Simulation summary

compound  space group  system  method  remark  result
a single Sn adatom at an A step (with a square microfacet) of Os(0001)  -  -  r2SCAN+rVV10  -  E(step foot) − E(terrace) -1.292 eV
N abstraction from N2O* forming NO* and N* on Rh(111) functionalized with 1.9 acac per nm²  -  1.57 nm² cell, acac: acetylacetonate  rev-vdW-DF2  -  N–N distance at the transition state (breaking bond) 1.61 angstrom; ν‡ (magnitude of the imaginary frequency, fixed slab) 343 cm⁻¹; transition-state net Bader charge of the adsorbate -0.98 e; ZPE difference between transition state and initial state -0.05 eV
C  Fd-3m  Si_C-Be_C pair, charge state -1, total spin 1/2, approximate point group C3v  r2SCAN on HSE06 geometries  -  total spin-up minus spin-down population of the Be atoms 0.23 electrons; total spin-up minus spin-down population of the C atoms 0.48 electrons; total spin-up minus spin-down population of the Si atoms 0.29 electrons
ligand redistribution SiH2Br2(g) + BH3(g) → SiH3Br(g) + BH2Br(g)  -  -  transition-state theory with Eckart tunneling on r2SCAN-D4//ωB97X-D3(BJ)  not checked against measurements  log10(k∞/cm³ molecule⁻¹ s⁻¹) at 100 °C -17.5; log10(k∞/cm³ molecule⁻¹ s⁻¹) at 200 °C -16.6; log10(k∞/cm³ molecule⁻¹ s⁻¹) at 300 °C -16.0; log10(k∞/cm³ molecule⁻¹ s⁻¹) at 400 °C -15.6
amorphous In-Ga-Zn-O (In:Ga:Zn = 3:2:1)  -  O atom (bonded to 1 In and 2 Ga at 1.85 to 2.27 Å), sample 7, generated by quenching, no defect introduced  HSE06 on r2SCAN geometries  such values missed their lab check; a learned potential made the glass  ¹⁷O quadrupole coupling constant (C_Q) 2.93 MHz
cristobalite-like GeSe2  I-42d  Re on Ge's site  G₀W₀@r2SCAN + r2SCAN+rVV10 relaxation energies  spin-orbit coupling matters here, and is left out; less sure for a partly filled d or f shell; a charge may not be stable; not converged with the cell's size; not checked against measurements  ε(2+/1+) − Ev 0.18 eV; ε(2-/3-) − Ev 2.57 eV
ligand redistribution SiCl2(CH3)2(g) + Al(CH3)3(g) → SiCl(CH3)3(g) + Al(CH3)2Cl(g)  -  -  transition-state theory with Eckart tunneling on CCSD(T)//ωB97X-D3(BJ)  not checked against measurements  log10(k∞/cm³ molecule⁻¹ s⁻¹) at 100 °C -29.4; log10(k∞/cm³ molecule⁻¹ s⁻¹) at 200 °C -26.5; log10(k∞/cm³ molecule⁻¹ s⁻¹) at 300 °C -24.6; log10(k∞/cm³ molecule⁻¹ s⁻¹) at 400 °C -23.2
β-Si3N4  -  Pb_Si center, charge -1, spin 1/2, about Cs symmetry, nucleus: Pb with 4 N at 2.12 to 2.15 Å, part of the defect and with the most spin  DFT-HSE06  this charge is never the stable one; the isotropic part lacks core polarization  smallest-magnitude principal value of the ²⁰⁷Pb hyperfine tensor 33745 MHz; principal ²⁰⁷Pb hyperfine coupling constant, middle by magnitude 33815 MHz; ²⁰⁷Pb hyperfine principal component with the largest absolute value 33868 MHz
interstitial Cu at the Σ13 (510)[001] symmetric tilt grain boundary in rock-salt TiN  -  one solute atom per 0.91 nm²  DFT-r2SCAN  not checked against measurements  change in ideal work of separation per segregant atom, Rice-Wang thermodynamic model, segregant at its most favourable site on either fracture surface (negative if embrittling) 0.68 eV; areal change in separation energy caused by the solute, for the most favorable site on either fracture surface 0.12 J m-2; E(solute at its most stable site on either fracture surface) − E(solute on an interstitial site in bulk TiN) -6.65 eV
amorphous In-Ga-Zn-O (In:Ga:Zn = 1:3:6)  -  O atom (bonded to 1 Ga and 2 Zn; 1.56 Å from the defect) at interstitial H (charge -1; as a hydroxyl; nearest metals Zn at 2.3 Å, Zn at 2.4 Å, Ga at 2.6 Å, Zn at 2.6 Å and In at 3.0 Å)  HSE06 on r2SCAN geometries  such values missed their lab check; a learned potential made the glass; metals trap two of the electrons, and in HSE06 such forms are almost never as stable as charge +1; includes a lasting rearrangement of the glass  ¹⁷O quadrupole coupling constant (C_Q) 3.78 MHz
amorphous InZnO_x (In/Zn = 1/2)  -  Zn atom (bonded to 4 O; 2.74 Å from the defect) at an O vacancy holding one H (charge +1; as H on metal; the missing O was bonded to 1 In and 3 Zn; nearest metals Zn at 1.7 Å, In at 1.9 Å, Zn at 2.2 Å, Zn at 2.7 Å and In at 3.3 Å)  HSE06 on r2SCAN geometries  such values missed their lab check; a learned potential made the glass  ⁶⁷Zn quadrupolar coupling constant C_Q 26.0 MHz
amorphous In-Ga-Zn-O (In:Ga:Zn = 10:1:1)  -  In atom (neighbours O at 2.11, 2.16, 2.18 and 2.22 Å; H at 1.76 Å; nearest metal In at 3.09 Å; 1.76 Å from the defect) at an O vacancy with one H 2.3 Å away (charge -1; as H on metal; the missing O was bonded to 3 In; the metals nearest to the vacant site are In at 1.5 Å, In at 1.9 Å, In at 2.3 Å, In at 3.1 Å and In at 3.5 Å)  LAK on r2SCAN geometries  such values missed their lab check, which had only other elements; a learned potential made the glass; it may ionize in a larger cell; metals trap two of the electrons, and in HSE06 such forms are almost never as stable as charge +1  ¹¹⁵In C_Q -328 MHz; η (EFG) 0.72
single Au atom on hydroxylated α-Al2O3(0001) carrying 15.3 bridging OH nm⁻²  -  -  transition-state theory on r2SCAN+rVV10  this method missed its lab check on barriers  surface-diffusion hop rate per path, second-lowest-barrier direction, 25 °C 32 s⁻¹; surface-diffusion hop rate per path, second-lowest-barrier direction, 100 °C 5000 s⁻¹; surface-diffusion hop rate per path, second-lowest-barrier direction, 250 °C 1.5e+06 s⁻¹; surface-diffusion hop rate per path, second-lowest-barrier direction, 400 °C 3.7e+07 s⁻¹
CH2CNH* → CH2CN* + H*, Al/Cu-terminated η2-CuAl(001), axes b < c < a  -  -  RPBE//rev-vdW-DF2  not checked against measurements  reaction energy relative to isolated adsorbed species, without coadsorbate interactions 0.27 eV
outward migration of atomic carbon at the aluminum-terminated (110) surface of Al3Ti  -  1.4 × 10¹⁴ C atoms/cm², migration from the most favorable site 2.15–5 Å deep to the most favorable one no deeper than 2.15 Å  r2SCAN+rVV10 + harmonic transition-state theory on rescaled rev-vdW-DF2 geometries and vibrations  not checked against measurements; a whole plane shifted sideways, so it may depend on the slab's size  rate constant at 200 °C expressed as log₁₀(k/s⁻¹) -7.7; rate constant at 300 °C expressed as log₁₀(k/s⁻¹) -4.0; rate constant at 400 °C expressed as log₁₀(k/s⁻¹) -1.5
clean (100) surface of germanium with p(2×2) ordering of buckled dimers  -  reacted HI (split into I (on Ge) and H (on Ge)), coverage 0.78 × 10¹⁴ cm⁻²  r2SCAN on r2SCAN+rVV10 geometries  other products may be lower  adsorbate-induced VL shift vs. the surface before adsorption 0.22 eV
amorphous InZnO_x (In/Zn = 2/1)  -  In atom (bonded to 5 O; 2.67 Å from the defect) at interstitial H (charge +1; as a hydroxyl; nearest metals Zn at 2.4 Å, In at 2.6 Å, In at 2.7 Å, In at 2.7 Å and Zn at 3.0 Å)  DFT-r2SCAN  such values missed their lab check, which had only other elements; a learned potential made the glass; includes a lasting rearrangement of the glass; the sign means little, as η is near 1  ¹¹⁵In C_Q -261 MHz; η (EFG) 0.92
gaseous [NbCl5]2  -  name: niobium pentachloride dimer  G0W0@ωB97X-D3(BJ)//ωB97X-D3(BJ)  not checked against measurements  negative of the energy of occupied level 7 relative to vacuum, counted from the highest, degenerate levels grouped 13.4 eV; negative of the energy of occupied level 8 relative to vacuum, counted from the highest, degenerate levels grouped 13.7 eV; negative of the energy of occupied level 9 relative to vacuum, counted from the highest, degenerate levels grouped 14.0 eV; negative of the energy of occupied level 10 relative to vacuum, counted from the highest, degenerate levels grouped 14.3 eV; negative of the energy of occupied level 11 relative to vacuum, counted from the highest, degenerate levels grouped 14.4 eV; negative of the energy of occupied level 12 relative to vacuum, counted from the highest, degenerate levels grouped 14.7 eV
reaction Co(iPr-dad)2* → Co(CH3CH(CH3)NCHCNCH(CH3)CH3)(iPr-dad)* + H* on Co/Si-terminated CoSi(100) precovered with 3.8 I per nm²  -  1.56 nm² cell, iPr-dad: 1,4-diisopropyl-1,4-diazabutadiene  harmonic transition-state theory on r2SCAN+rVV10//rev-vdW-DF2  the same calculation in rev-vdW-DF2 missed its lab check on clean surfaces' barriers; the energy of spin polarization is rev-vdW-DF2's; the search may have missed a lower arrangement of the layer; any barrier to entering the layer is left out; the slab's lower magnetic state isn't used; may be too fast, as any rise to the separated fragments isn't counted  log10 of the reactive sticking coefficient at 300 °C, neglecting site blocking by the layer 0.0
clean monoclinic HfO2(001) surface  -  C atom (bonded to O and Mo, and to O of the surface) of intact adsorbed Mo(CO)6, coverage 0.95 × 10¹⁴ cm⁻²  PBEsol ΔSCF on r2SCAN+rVV10 geometries  its lab check passed, but had no case like this; the surface is metastable, as it has a lower form; a bond of the surface opens  C 1s core ionization energy (relative to the vacuum level of the surface with no adsorbate, calibrated using one experimental peak) 292.61 eV
C2H5(ads) on Ru(0001) with an initial acetylacetonate coverage of 2.5 per nm²  -  1.59 nm² cell, acac: acetylacetonate  rev-vdW-DF2  -  shortest C-Ru distance (adsorbate C, surface Ru) 2.18 angstrom; shortest H-Ru distance (adsorbate H, surface Ru) 1.90 angstrom; d_max(C-H) within the adsorbate 1.17 angstrom; C–C bond length in the adsorbate 1.54 angstrom
rocksalt MgO  -  Ti_Mg-B_Mg pair, charge +2, spin 1/2, about C1 symmetry, nucleus: B with 3 O at 1.40 Å and 3 Mg at 2.43 Å, part of the defect, 3.67 Å from the atom with the most spin  r2SCAN on HSE06 geometries  in a test radical the isotropic part was over 25% off the all-electron value  a_iso(¹¹B) 0.06 MHz; b(¹¹B) (A∥ = a + 2b) 0.50 MHz
bixbyite In2O3  -  Ir_In center, In site, CN = 6 (O), d_avg = 2.18 Å, M = 2 μB (q = +2), 1 μB (q = +1)  DFT-HSE06  the host also self-traps holes; from an extrapolated curve; such barriers missed their lab check, and real ones can be far lower  classical barrier to hole trapping by the defect in charge state +1, from configuration-coordinate curves 0.09 eV
α-quartz SiO2  -  Li_i-C_O pair, spin-polarized, total moment 1 μB at charge state +2 and 2 μB at charge state +1, not the lowest-energy structure but a metastable one at charge state +2  DFT-r2SCAN  one charge is never the lowest (negative U); it has rearranged away from the named sites; the pair isn't bound at some charges  mass-weighted lattice relaxation ΔQ between the +2 and +1 charge states 5.83 amu^½ Å; largest shift in atomic position between the relaxed +2 and +1 charge states 1.74 angstrom
F-covered Si(100)-p(2×1) with all dimers doubly occupied (one F per dimer Si)  -  C atom (in C6H15O3Si; bonded to 3 H and C; one of 3 alike) of reacted Si(OEt)4 (split into C6H15FO3Si (with F from the slab, with no bond to the surface) and C2H5O (on Si)), coverage 0.85 × 10¹⁴ cm⁻²  PBEsol ΔSCF on r2SCAN+rVV10 geometries  not checked against measurements; other products may be lower  shift in C 1s core-electron binding energy from that of C bonded to 3 H and C in gas-phase Si(OEt)4 -0.21 eV
chlorine-doped α-Ga2O3, R-3c, with Cl substituting for 1.04% of the O atoms (6.5×10²⁰ /cm³)  -  periodic array of neutral dopants, at the undoped r2SCAN lattice, site symmetry 2  DFT-r2SCAN  not checked against measurements  mean nearest-neighbour distance of chlorine 2.291 angstrom; smallest first-neighbour distance around chlorine 2.212 angstrom; maximum nearest-neighbor (NN) distance d_max of Cl 2.370 angstrom; distance of Cl from the ideal lattice position 0.16 angstrom; ⟨dNN⟩ of the replaced atom in the pure host 1.999 angstrom
rhombohedral LaAlO3  R-3c  Mo_Al center  DFT-r2SCAN  the spin is unsure  unpaired-spin count for q = +3 0.0; unpaired-spin count for q = +2 1; unpaired-spin count for q = +1 2; unpaired-spin count for q = 0 3; unpaired-spin count for q = -1 2; local magnetic moment on the Mo atom in charge state +2, within its PAW sphere 0.78 μB
rutile MgF2  P4_2/mnm  Pb_Mg center  DFT-HSE06  -  maximum stable charge state, q_max 2 e
InGaZnO4  P2/m  W_In-Mg_Zn pair, Ga and Zn ordered in rows, charge +1, spin 1, on the In site with 6 O at a mean 2.19 Å, about C1 symmetry, nucleus: In with 6 O at 2.14 to 2.24 Å, 3.34 Å from the atom with the most spin, mean of 2 alike  DD-PBE0 on HSE06 geometries  sensitive to the k-mesh  indium-115 quadrupole coupling constant eQV_zz/h 155 MHz; local spin population from Voronoi analysis 0.018 electrons
3C-SiC  -  Si_C center, 3C stacking, Q = +1 e, electron spin 1/2, symmetry ≈ Cs  DFT-HSE06  -  total spin-up minus spin-down population of the C atoms 0.50 electrons; total spin-up minus spin-down population of the Si atoms 0.50 electrons
vapor-phase reaction CpNi(allyl) + SiCl(CH3)3 ⟶ CpNiCl + Si(CH2CHCH2)(CH3)3  -  -  transition-state theory with Eckart tunneling on ωB97M-V//ωB97X-D3(BJ)  not checked against measurements; needs a change of spin, so may be far slower; a path in another spin may be far faster  log10 reaction probability per collision (100 °C, triplet channel, high-pressure limit) -25.7; log10 reaction probability per collision (200 °C, triplet channel, high-pressure limit) -21.4; log10 reaction probability per collision (300 °C, triplet channel, high-pressure limit) -18.6; log10 reaction probability per collision (400 °C, triplet channel, high-pressure limit) -16.6
monoclinic ZrO2  P21/c  Cl on O's site next to Ga on Zr's site, charge -2, on the O site with 3 Zr at 2.05 to 2.16 Å, atom: Cl with 1 Ga at 2.54 Å, 4 Zr at 2.56 to 3.11 Å and 9 O at 2.75 to 3.10 Å, part of the defect  PBEsol ΔSCF on r2SCAN geometries  such values missed their lab check, which had only other elements  Cl 2p core-level binding energy shift relative to substitutional Cl on the O site in charge state +1 -1.20 eV